HSE06 predicts that Re_Si in Si-I (charge +1, spin 1, about Td symmetry, nucleus: Si with 4 Si at 2.35 to 2.36 Å, 4.54 Å from the atom with the most spin, mean of 12 alike) (remark: a mean over unlike nuclei or directions; the isotropic part lacks core polarization) has a ²⁹Si A-tensor principal component of least magnitude of 0.52 MHz, a ²⁹Si A-tensor principal component of second-largest magnitude of 1.06 MHz and a largest-magnitude principal value of the ²⁹Si hyperfine tensor of 1.13 MHz.
HSE06 predicts that the H_i-V_C complex in β-SiC (3C polytype, charge 0, spin 1/2, about C2v symmetry, nucleus: Si with 4 C at 1.87 to 1.89 Å, 3.0 Å from the atom with the most spin, mean of 4 alike) (remark: the isotropic part lacks core polarization) has a ²⁹Si A-tensor principal component of least magnitude of -13.3 MHz, a ²⁹Si A-tensor principal component of second-largest magnitude of -13.6 MHz and a largest-magnitude principal value of the ²⁹Si hyperfine tensor of -17.2 MHz.
HSE06 gives Ta_Si in beta-Si3N4 (P63/m) (charge 0, spin 1/2, about Cs symmetry, nucleus: Si with 4 N at 1.69 to 1.74 Å, 3.04 Å from the atom with the most spin, mean of 2 alike) (remark: the isotropic part lacks core polarization) a ²⁹Si A-tensor principal component of least magnitude of -43.2 MHz, a ²⁹Si A-tensor principal component of second-largest magnitude of -43.5 MHz and a largest-magnitude principal value of the ²⁹Si hyperfine tensor of -51.7 MHz.
HSE06 predicts that Ga_Si in alpha-quartz SiO2 (charge 0, spin 1/2, about C1 symmetry, nucleus: Si with 4 O at 1.60 to 1.63 Å, 3.53 Å from the atom with the most spin) (remark: HSE06, which gave the structure, may spread the hole too far; the isotropic part lacks core polarization) has a ²⁹Si A-tensor principal component of least magnitude of 1.89 MHz, a ²⁹Si A-tensor principal component of second-largest magnitude of 3.07 MHz and a largest-magnitude principal value of the ²⁹Si hyperfine tensor of 3.21 MHz.